With HSE06 ΔSCF on r2SCAN geometries, we obtain for a Ga atom (with a share of the trapped electrons; neighbours O at 1.98, 1.99 and 2.02 Å; nearest metal Zn at 2.50 Å; 1.62 Å from the defect) at an O vacancy holding one H (charge -1; as H on metal; the missing O was bonded to 1 In, 1 Ga and 2 Zn; nearest metals Zn at 1.4 Å, Ga at 1.6 Å, Zn at 2.3 Å, In at 2.4 Å and Ga at 3.4 Å) in amorphous In-Ga-Zn oxide (In:Ga:Zn = 1:3:2) (remark: not checked against measurements; a learned potential made the glass; it may ionize in a larger cell; metals trap two of the electrons, and in HSE06 such forms are almost never as stable as charge +1; without the cell's charged background, about 0.2 eV higher per unit of positive charge) a Ga 2p core-level binding energy shift relative to the Ga average in the defect-free film of -0.60 eV.